DFT results

At the r2SCAN level, tetragonal Pb1 S4 Sr3 in P4/mmm (on the lattice of Sr3CaS4) shows a m_e* of 0.23 m0.

At the rev-vdW-DF2 level, triclinic C32H30O8S2 in P-1 (at 2 GPa) (remark: doubtful) shows a m_e* of 3.73 m0.

According to rVV10, tetradymite-type Bi2Se2Te (+3.6% uniaxial strain along [0001], other dimensions held) has a m_e* of 0.11 m0.

At the rev-vdW-DF2 level, triclinic Br4 S1 W1 in P-1 shows a m_e* of 2.72 m0.

According to r2SCAN+D4, triclinic C12H14N4O6Zn in P-1 (at 1 GPa) has a m_e* of 1.64 m0.

At the optB88-vdW level, Ag2SiSeTe2 in Cmc21 (remark: doubtful: the gap is so narrow that the bands may be inverted) shows a m_e* of 0.09 m0.

According to r2SCAN, triclinic La4 O11 Ta2 in P-1 (remark: doubtful) has a m_e* of 4.77 m0.

At the r2SCAN+rVV10 level, orthorhombic Cl in Pbca (at 2 GPa) shows a m_e* of 1.15 m0.

At the TASK level, SnHfBr6 in C2/m (remark: doubtful) shows a m_e* of 1.15 m0.

According to PBEsol, chalcopyrite CuAlSe2 (+3% biaxial strain in the (100) plane, other dimensions held) has a m_e* of 0.09 m0.

According to PBEsol, monoclinic Cs2 Hg2 S3 in C2/m has a m_e* of 0.22 m0.

At the PBEsol level, triclinic Ge2 Hf1 O8 Si1 in P-1 (P-1 order with 50% unlike pairs) shows a m_e* of 0.33 m0.

According to SOGGA, tetragonal ordered Al2CS0.5Se0.5 in I-4 has a m_e* of 0.30 m0.

According to r2SCAN+D3(BJ), tetragonal Ga2 Se2 Te1 in I4_1md (-1.5% biaxial strain in the (001) plane) (remark: doubtful) has a m_e* of 0.41 m0.

At the PBEsol+D3(BJ) level, orthorhombic I2 Li5 N1 in Immm (on the lattice of Li5NBr2) shows a m_e* of 0.36 m0.

According to r2SCAN+rVV10, cubic Na1 O12 Pb4 Ta3 in Im-3m has a m_e* of 0.28 m0.